Computed values

r²SCAN+U predicts that trigonal bismuth nickel protactinium oxide BiNiPaO6 (space group #149) has an in-plane (ab) hole effective mass of 7.3 m₀ and a hole effective mass along the c axis of 6.5 m₀.